Computed values

## BaSiTe3 in P-1, no. 2, (100) surface, 16.9 Å film
HSE06 results
calculated minimum direct energy gap: 1.848 eV